Computed values

| Compound | Symmetry | Theory | Result |
|---|---|---|---|
| Ba1 Ca1 F8 Hg2 | I-4m2, #119 | r2SCAN | electric field gradient (EFG) Vzz at barium nuclei -1.13 ×10²¹ V/m²; Ba-site field-gradient asymmetry parameter 0.00; abs(CQ) for Ba 6.46 MHz; frequency of the uppermost Ba NQR line 3.23 MHz; electric field gradient (EFG) Vzz at calcium nuclei 0.82 ×10²¹ V/m²; Ca-site field-gradient asymmetry parameter 0.00 |
| distrontium rhodate | I4/mmm, #139 | r2SCAN | electric field gradient (EFG) Vzz at strontium nuclei -2.80 ×10²¹ V/m²; Sr-site field-gradient asymmetry parameter 0.00; abs(CQ) for Sr 20.7 MHz; frequency of the uppermost Sr NQR line 3.44 MHz; electric field gradient (EFG) Vzz at rhodium nuclei -5.97 ×10²¹ V/m²; Rh-site field-gradient asymmetry parameter 0.00 |